Crystal & Case & Method & Remark & Result \\
\hline
NH adlayer on the Si-terminated NiSi$_2$ (111) facet & 1.15 nm² cell & r2SCAN+rVV10//rev-vdW-DF2 & not checked against measurements & adsorbate formation energy averaged over the layer, 0.9 nm⁻², with chemical potentials set by NH$_3$(g) and H$_2$(g) 0.58 eV \\
OH-covered Mo/N-terminated β-Mo$_2$N(001) surface & 1.08 nm² cell & rev-vdW-DF2 & not checked against measurements & adsorbate formation energy averaged over the layer, 0.9 nm⁻², with chemical potentials set by H$_2$O(g) and H$_2$(g) -1.01 eV; adsorbate formation energy averaged over the layer, 3.7 nm⁻², with chemical potentials set by H$_2$O(g) and H$_2$(g) -1.21 eV; adsorbate formation energy averaged over the layer, 5.6 nm⁻², with chemical potentials set by H$_2$O(g) and H$_2$(g) -1.19 eV; adsorbate formation energy averaged over the layer, 7.4 nm⁻², with chemical potentials set by H$_2$O(g) and H$_2$(g) -1.17 eV; adsorbate formation energy averaged over the layer, 9.3 nm⁻², with chemical potentials set by H$_2$O(g) and H$_2$(g) -1.16 eV; adsorbate formation energy averaged over the layer, 11.1 nm⁻², with chemical potentials set by H$_2$O(g) and H$_2$(g) -1.12 eV \\
F adlayer on the Si-terminated t-WSi$_2$(112) surface & 1.24 nm² cell & rev-vdW-DF2 & not checked against measurements; the surface itself rearranges & average formation energy per adsorbate with respect to F$_2$ gas, 7.2 adsorbates/nm² -4.12 eV; average formation energy per adsorbate with respect to F$_2$ gas, 9.6 adsorbates/nm² -4.00 eV; average formation energy per adsorbate with respect to F$_2$ gas, 12.1 adsorbates/nm² -3.91 eV; average formation energy per adsorbate with respect to F$_2$ gas, 14.5 adsorbates/nm² -3.83 eV; average formation energy per adsorbate with respect to F$_2$ gas, 16.9 adsorbates/nm² -3.80 eV \\
adlayer of atomic Si on Si-terminated MnP-type RhSi(011) (axes b < a < c) & 1.58 nm² cell & optB88-vdW//rev-vdW-DF2 & not checked against measurements; lies above a mixture of thinner and denser layers in rev-vdW-DF2 & adsorbate formation energy averaged over the layer, 5.1 nm⁻², with chemical potentials set by SiH$_4$(g) and H$_2$(g) -0.24 eV \\